Computed values

BaAg₂Ga₅ (Immm, #71) was studied in r²SCAN, where its volume-specific absorption cross-section σ_abs/V of a small sphere in H₂O (400–700 nm) equals 13 μm²/μm³ and its volume-specific absorption cross-section σ_abs/V of a small sphere in H₂O (700–1350 nm) equals 3.7 μm²/μm³.
Within r²SCAN, CuInTiS₃ (Cmcm, #63) is found to have a first-neighbor distance r(Cu–S) of 2.24 Å, a first-neighbor distance r(Ti–S) of 2.48 Å and a first-neighbor distance r(In–S) of 3.00 Å.
Within r²SCAN+rVV10, BaCuSb (P-6m2) is found to have a density of electronic states at εF of 0.072 per eV per atom.
Within r²SCAN, Ca2NiRh4As3 (P-4m2) is found to have a resistivity × MFP, worst axis of 26.9 ×10⁻¹⁶ Ω m² and a degree of spin polarization of the current of 33 %.